With r²SCAN+rVV10 with HSE06 band edges, we obtain for Cmmm BiTi8O7(010) on P63/mmc MgMoN2(0001) (remark: this method failed a lab check: a barrier's change between two metals on one substrate) an electron Schottky barrier of 1.48 eV and a hole Schottky barrier of -0.20 eV. Calculations on In on SiGe(110) with r²SCAN with HSE06 band edges yield an electron Schottky barrier of 0.88 eV and a hole Schottky barrier of 0.15 eV. With r²SCAN+rVV10 with HSE06 band edges, we obtain for the AuSn (10-11) [P6_3/mmc]/CuAlSe2 (110) [I-42d] contact (remark: this method failed a lab check: a barrier's change between two metals on one substrate) an electron Schottky barrier of 1.29 eV and a hole Schottky barrier of 1.02 eV. Calculations on MgF2 (110) covered by Ag (001) with r²SCAN+rVV10 with HSE06 band edges yield an electron Schottky barrier of 2.63 eV.